CsKZrS3 (C2/c), Cs_K, in the growth that favours it most; r2SCAN+rVV10 with HSE06 band edges; formation energy with Fermi level at valence band top (charge 0) 0.46 eV
CaAgF3 (Pnma), (010) surface, ending in half a plane of AgF over F; r2SCAN; outer atoms move out from slab middle (Ag) -0.28 Å; outer atoms move out from slab middle (F) -0.02 Å
RbAgSe4 (P212121), Cl_Se, site 4a at 0.19 0.86 0.1; HSE06; transition level above valence band (+1/0) 0.53 eV; transition level below conduction band (+1/0) 1.41 eV; transition level above valence band (0/-1) 0.92 eV; transition level below conduction band (0/-1) 1.02 eV
Sc3Ni2Si3 (Cmcm), V_Ni (q = 0), Ni-rich; r2SCAN; formation energy 2.20 eV